Crystal, Case, Theory, Remark, Result
a-Al2O3 with a surface OH coverage of 7.2 per nm², "reaction [C5H7O2]* + Mo(NMe2)4 → NMe2* + [C5H7O2]Mo(NMe2)3* (Mo(NMe2)4 = tetrakis(dimethylamido)molybdenum) at a full inhibitor layer of acetylacetone (enol) (bound by Hacac + OH* → C5H7O2* + H2O; 3.6 per nm²), less one molecule per cell,, cell footprint 1.11 nm², gas pressure set to 10 Pa", transition-state theory on optB88-vdW//r2SCAN+rVV10, "not checked against measurements; a higher saddle may lie on the way; an unconfirmed saddle; one patch of a glass that a learned potential made; the product can fall back, so it assumes a further step that takes 1 s; the slab has a lower form; with estimated vibrations", "log10 of the net rate per site in s⁻¹ at 150 °C, for this reaction in the absence of competing ones -25.3; log10 of the net rate per site in s⁻¹ at 250 °C, for this reaction in the absence of competing ones -21.8; log10 of the net rate per site in s⁻¹ at 350 °C, for this reaction in the absence of competing ones -21.0"
a-SiO2 with a surface OH coverage of 4.1 per nm², "reaction [C2H2N3]* + Ru(tmm)(CO)3 → [C2H2N3]Ru(tmm)(CO)2* + CO (Ru(tmm)(CO)3 = tricarbonyl(trimethylenemethane)ruthenium) at a full inhibitor layer of 1,2,4-triazole (bound by triazole + OH* → C2H2N3* + H2O; 3.4 per nm²), less one molecule per cell,, cell footprint 1.45 nm², gas pressure set to 10 Pa", transition-state theory on HSE06-D3(BJ)//r2SCAN+rVV10, "not checked against measurements; from a constrained structure, not a true saddle; one patch of a glass that a learned potential made; the slab has a lower form; with estimated vibrations", "log10 of the net rate per site in s⁻¹ at 150 °C, for this reaction in the absence of competing ones -17.7; log10 of the net rate per site in s⁻¹ at 250 °C, for this reaction in the absence of competing ones -14.5; log10 of the net rate per site in s⁻¹ at 350 °C, for this reaction in the absence of competing ones -12.3"
a-HfO2 with a surface OH coverage of 6.7 per nm², "reaction [C5H7O2]* + HfCp(NMe2)3 → NMe2* + [C5H7O2]Hf(C5H5)(NMe2)2* (HfCp(NMe2)3 = (cyclopentadienyl)tris(dimethylamido)hafnium) at a full inhibitor layer of acetylacetone (enol) (bound by Hacac + OH* → C5H7O2* + H2O; 3.3 per nm²), less one molecule per cell,, cell footprint 1.19 nm², gas pressure set to 10 Pa", transition-state theory on HSE06-D3(BJ)//r2SCAN+rVV10, "not checked against measurements; a higher saddle may lie on the way; from a constrained structure, not a true saddle; one patch of a glass that a learned potential made; other bonds change too; with estimated vibrations", "log10 of the net rate per site in s⁻¹ at 150 °C, for this reaction in the absence of competing ones -27.8; log10 of the net rate per site in s⁻¹ at 250 °C, for this reaction in the absence of competing ones -23.4; log10 of the net rate per site in s⁻¹ at 350 °C, for this reaction in the absence of competing ones -20.4"
"NH2/NH-terminated amorphous Si3N4 (4.3 NH2/nm², 4.3 NH/nm²)", "reaction Ru(tmm)(CO)3 → Ru(tmm)(CO)2* + CO (Ru(tmm)(CO)3 = tricarbonyl(trimethylenemethane)ruthenium) at a full inhibitor layer of HCOOH (bound by HCOOH + NH2* → CHO2* + NH3; 4.3 per nm²), less one molecule per cell,, cell footprint 1.16 nm², gas pressure set to 10 Pa", transition-state theory on r2SCAN+rVV10, not checked against measurements; an unconfirmed saddle; its edge-sharing tetrahedra may be unusually reactive; one patch of a glass that a learned potential made; the separated products may be too high; the slab has a lower form; with estimated vibrations, "log10 of the net rate per site in s⁻¹ at 150 °C, for this reaction in the absence of competing ones -13.4; log10 of the net rate per site in s⁻¹ at 250 °C, for this reaction in the absence of competing ones -10.9; log10 of the net rate per site in s⁻¹ at 350 °C, for this reaction in the absence of competing ones -9.1"
bare W(110), "reaction HfCl4 → HfCl3* + Cl* at a full inhibitor layer of tris(dimethylamino)(methyl)silane (bound by SiMe(NMe2)3 → SiC5H15N2* + C2H6N*; 1.3 per nm²), 1.48 nm² cell, gas at 10 Pa", transition-state theory on r2SCAN+rVV10, "not checked against measurements; a higher saddle may lie on the way; a product has no bond to the surface, and might desorb; from a constrained structure, not a true saddle; other bonds change too; the inhibitors move aside, over an unknown barrier; the top may be a constrained point on the way into the layer; with estimated vibrations", "log10 of the net rate per site in s⁻¹ at 150 °C, for this reaction in the absence of competing ones -3.7; log10 of the net rate per site in s⁻¹ at 250 °C, for this reaction in the absence of competing ones -3.3; log10 of the net rate per site in s⁻¹ at 350 °C, for this reaction in the absence of competing ones -3.4"
bare Ru(0001), "reaction SiMe3Cl → SiC2H6* + CH3* + Cl* (SiMe3Cl = chlorotrimethylsilane), 1.01 nm² cell, gas at 10 Pa", transition-state theory on optB88-vdW//r2SCAN+rVV10, r2SCAN+rVV10 missed its lab check on sticking probabilities; other bonds change too; with estimated vibrations, "log10 of the net rate per site in s⁻¹ at 150 °C, for this reaction in the absence of competing ones 0.5; log10 of the net rate per site in s⁻¹ at 250 °C, for this reaction in the absence of competing ones 0.4; log10 of the net rate per site in s⁻¹ at 350 °C, for this reaction in the absence of competing ones 0.4; log10 of the net rate per site in s⁻¹ at 450 °C, for this reaction in the absence of competing ones -0.1"
clean TiN(100), "reaction [C5HF6O2]* + Ru(tmm)(CO)3 → [C5HF6O2]Ru(tmm)(CO)2* + CO (Ru(tmm)(CO)3 = tricarbonyl(trimethylenemethane)ruthenium) at a full inhibitor layer of hexafluoroacetylacetone (enol) (bound by Hhfac → C5HO2F6* + ½ H2; 2.8 per nm²), cell footprint 1.78 nm², gas pressure set to 10 Pa", transition-state theory on rev-vdW-DF2//r2SCAN+rVV10, "not checked against measurements; from a constrained structure, not a true saddle; its electronic state is in doubt; the final products' energy is unknown; with estimated vibrations", "log10 of the net rate per site in s⁻¹ at 150 °C, for this reaction in the absence of competing ones -71.5; log10 of the net rate per site in s⁻¹ at 250 °C, for this reaction in the absence of competing ones -58.3; log10 of the net rate per site in s⁻¹ at 350 °C, for this reaction in the absence of competing ones -49.3"
clean copper (111) surface, "reaction C4H10N* + H2 → BuNH2 + H* at a full inhibitor layer of butylamine (bound by BuNH2 → C4H10N* + ½ H2; 6.1 per nm²), cell footprint 1.48 nm², gas pressure set to 10 Pa", transition-state theory on rev-vdW-DF2//r2SCAN+rVV10, r2SCAN+rVV10 missed its lab check on layers' densities and losses; a higher saddle may lie on the way; an unconfirmed saddle; the saddle may be that of another motion; with estimated vibrations, "log10 of the net rate per site in s⁻¹ at 150 °C, for this reaction in the absence of competing ones -6.4; log10 of the net rate per site in s⁻¹ at 250 °C, for this reaction in the absence of competing ones -4.5; log10 of the net rate per site in s⁻¹ at 350 °C, for this reaction in the absence of competing ones -3.1; log10 of the net rate per site in s⁻¹ at 450 °C, for this reaction in the absence of competing ones -2.1"
clean molybdenum (110) surface, "reaction Ta(NMe2)5 → Ta(NMe2)4* + NMe2* (Ta(NMe2)5 = pentakis(dimethylamido)tantalum), cell footprint 1.12 nm², gas pressure set to 10 Pa", transition-state theory on r2SCAN+rVV10, this method missed its lab check on sticking probabilities; the adsorbed molecule has a nearly broken bond; the saddle covers only part of the step; with estimated vibrations, "log10 of the net rate per site in s⁻¹ at 150 °C, for this reaction in the absence of competing ones -1.7; log10 of the net rate per site in s⁻¹ at 250 °C, for this reaction in the absence of competing ones 1.1; log10 of the net rate per site in s⁻¹ at 350 °C, for this reaction in the absence of competing ones 3.0; log10 of the net rate per site in s⁻¹ at 450 °C, for this reaction in the absence of competing ones 3.8"